Calculated properties

PBE0-D3(BJ)//ωB97X-D3(BJ) run on reactant complex of the gas-phase abstraction Rh(EtCp)(CO)2 + Br → Rh(cyclo[C(CHCH3)CHCHCHCH])(CO)2 + HBr, doublet spin state (remark: not checked against measurements) finished: enthalpy at 298 K relative to the separated reactants = -113.6 kJ/mol
r2SCAN ΔSCF on r2SCAN+rVV10 geometries run on adsorbate-free cubic-phase TaN(100) with structural distortion, O atom (bonded to O, and to Ta of the surface; one of 2 alike) of intact adsorbed O3, coverage 0.65 × 10¹⁴ cm⁻² (remark: not checked against measurements; the thin slab distorts; the surface is metastable, as it has a lower form; the slab is probably too thin, so it may be 0.4 eV off; at best metastable, as a reacted form is lower) finished: core-level O 1s binding-energy shift (relative to O bonded to O in gaseous O3, after adding the adsorbate-free surface's work function) = -7.19 eV, initial-state part of the O 1s shift (relative to O bonded to O in gaseous O3, after adding the adsorbate-free surface's work function) = -2.80 eV, final-state (screening) part of the O 1s shift (relative to O bonded to O in gaseous O3, after adding the adsorbate-free surface's work function) = -4.39 eV
LAK on r2SCAN geometries run on amorphous In-Ga-O with In:Ga = 1:2, O atom (bonded to 2 In and 1 Ga; 2.91 Å from the defect) at interstitial H (charge -1; as a hydroxyl; nearest metals Ga at 2.5 Å, Ga at 2.6 Å, In at 2.7 Å, In at 3.2 Å and Ga at 3.2 Å) (remark: such values missed their lab check; a learned potential made the glass; metals trap two of the electrons, and in HSE06 such forms are almost never as stable as charge +1) finished: quadrupole coupling C_Q of ¹⁷O = 5.48 MHz
HSE06 on r2SCAN geometries run on monolayer hexagonal BN (h-BN), freestanding, one impact of a neutral 25 eV H atom, incident along the normal, on a line that passes 0.71 Å from B at the top and 0.73 Å from N at the top, slab at 0 K, at the moment of the greatest force on the projectile (remark: not checked against measurements; one trajectory, not a mean) finished: potential energy (relative to the slab at rest and the projectile far away) = 10.62 eV
r2SCAN with semicore states run on amorphous In-Ga-Zn-O (In:Ga:Zn = 2:1:3), O atom (bonded to 1 In, 1 Ga and 1 Zn at 1.89 to 2.12 Å), quenched structure 7, no defects (remark: such values missed their lab check; a learned potential made the glass) finished: quadrupole coupling C_Q of ¹⁷O = 5.88 MHz
RPBE//r2SCAN+rVV10 run on rutile-structured SnO2(110) after surface fluorination to 9.3 F/nm², reaction Sn* + 4 F* + 2 SiBr4(g) → Sn vacancy + SnF2Br2(g) + 2 SiFBr3(g) at a top Sn atom (originally bonded to 5 O and 1 F), 1.29 nm² surface cell (remark: r2SCAN+rVV10 missed its lab check on which materials etch; sensitive to the slab's thickness) finished: overall reaction energy per atom removed = 0.64 eV
DFT (PBEsol) run on diffusion of the Ni vacancy along the Σ5 (310)[001] symmetric tilt grain boundary in fluorite NiSi2 (remark: not checked against measurements) finished: segregation energy from the same defect in bulk NiSi2 (negative if bound) = -0.88 eV
RPBE//rev-vdW-DF2 run on Si3H8(ads) → SiH3SiH2(ads) + SiH3(ads) on the Si-terminated (10-12) surface of TaSi2 at a CH3O precoverage of 7.9 nm⁻², surface cell area 1.53 nm² (remark: the surface itself rearranges; the layer rearranges into a lower form than its reference; an adsorbed state may be short-lived; it may split as it lands; the layer has a lower arrangement that the search missed; counts from the reactant's rearranged layer; the top may be too high, as its layer is in a higher form than the reactant's; the search may have missed a lower arrangement of the layer; may include a further rebuilding of the surface; getting through the layer probably has a higher barrier; only an estimate, as no saddle converged; the reactant is unbound in this method, so this means little) finished: activation barrier from the adsorbed reactant = 2.85 eV